Rb2CuAuI6 [C2/m] | r2SCAN+rVV10 | nearest neighbours (Cu–I) 2.47 Å | nearest neighbours (Au–I) 2.68 Å | nearest neighbours (Rb–I) 3.65 Å